Computed values

r²SCAN+U predicts that VCs3OF5 (I4mm) has a closest V–O contact distance of 1.65 Å, a closest V–F contact distance of 1.94 Å and a closest Cs–F contact distance of 2.77 Å.

r²SCAN gives Ca4(CN2)N2 (Pnma) a Vzz at the C nucleus of -3.98 ×10²¹ V/m² and an EFG asymmetry parameter η at the C site of 0.02.

r²SCAN shifted to the HSE06 gap gives AlInCu2Se4 (I-42m) a computed onset energy in excess of the band gap Eg of 0.03 eV, a photon energy at which the direct absorption coefficient reaches 10 μm⁻¹ of 2.39 eV, a direct optical absorption coefficient α at λ = 589 nm of 6.2 per μm and a η_max of an ideal 0.5 μm thick solar cell (direct transitions only) of 31.7 %.

r²SCAN gives AlZnCu (Pnma) a Bader volume averaged over Cu sites of 17.0 Å^3, a Bader volume averaged over Zn sites of 17.1 Å^3 and a Bader volume averaged over Al sites of 10.8 Å^3.

r²SCAN gives Sr2MgNi3Sn4 (P-4m2) an ε2 at 3 eV excluding the intraband (Drude) term of 9.7 and an ε2 at 5 eV excluding the intraband (Drude) term of 6.6.

r²SCAN predicts that AuNi2Ca2 (Immm) has a second-order elastic constant C11 of 145 GPa, a second-order elastic constant C12 of 88.2 GPa, a second-order elastic constant C13 of 36.8 GPa, a second-order elastic constant C22 of 124 GPa, a second-order elastic constant C23 of 49.7 GPa and a second-order elastic constant C33 of 103 GPa.

r²SCAN+rVV10 gives Y2TmTl3S6 (C2/m) a mean net atomic charge of Tl from Bader analysis of 0.62 e, a mean net atomic charge of Tm from Bader analysis of 1.97 e, a mean net atomic charge of Y from Bader analysis of 2.02 e and a mean net atomic charge of S from Bader analysis of -1.31 e.

r²SCAN+U predicts that UGdRa2O6 (Fm-3m) has a net magnetization of 0.00 Bohr magnetons per atom.